DFT results

When a Si vacancy near the interface of a HfO2/SiO2 stack on Si(110) (2.7 Å into the Si from interface 4, the lower (110) face of Si against SiO2, at a site bonded to 4 Si) is calculated with HSE (remark: one site in one model; a nearby site is lower; a lower state of another sort isn't counted; not converged with the cell's size; this method missed its lab check), the defect level (+1/0) above E_V of silicon is 0.36 eV, the trap depth below the Si conduction band, +1/0 transition is 0.76 eV, the Fermi level above the amorphous HfO2 VBM at which charge states +1 and 0 have equal formation energy is 2.94 eV, the (+1/0) charge transition level below the CBM of amorphous HfO2 is 2.62 eV, the Fermi level above the amorphous SiO2 VBM at which charge states +1 and 0 have equal formation energy is 3.95 eV and the (+1/0) charge transition level below the CBM of amorphous SiO2 is 3.53 eV.
We ran TASK on a vacant Si site near the SiO2/Si(001) interface (structural model 3) (4.9 Å from interface 1 into the Si, bonded to 4 Si atoms) (remark: one site in one model; a nearby site is lower; a lower state of another sort isn't counted; the same calculation in HSE06 missed its lab check) and found that its defect level (-1/-2) above E_V of silicon is 0.52 eV.